Al6 Nb1 Ta1 (P4/mmm) | DFT (r2SCAN) | shear modulus: 115 GPa | modulus of elasticity: 271 GPa
Ge8 Ni13 Zn1 (P3121) | DFT (r2SCAN) | shear modulus: 65 GPa | modulus of elasticity: 173 GPa
Al1 B1 Be1 (F-43m) | DFT (r2SCAN) | shear modulus: 141 GPa | modulus of elasticity: 321 GPa
Pb1 Sn4 Te5 (I4/mmm) | r2SCAN+rVV10 | shear modulus: 31 GPa | modulus of elasticity: 75 GPa